Simulation summary

At the PBE+D3 level, Bi6TeSe5 (P3m1) (remark: doubtful: it includes the strain energy of another functional's geometry) shows a formation energy per atom of -0.33 eV/atom.